First-principles data

| Crystal | Theory | Remark | D(0 K) [eV] |
|---|---|---|---|
| the gas-phase dissociation Si(SiMe3)F2⁻ → SiF2⁻ + SiMe3 | ωB97M-V//ωB97X-D3(BJ) | not checked against measurements | 2.70 |